MACE-MPA-0 (machine-learned potential) gives GaSc3In2N6 (space group #8) (remark: doubtful: the cell and its end members may not have kept one structure) an E_mix (ref. InGa2N3 and InSc2N3, both Cm) of 53.11 meV/atom.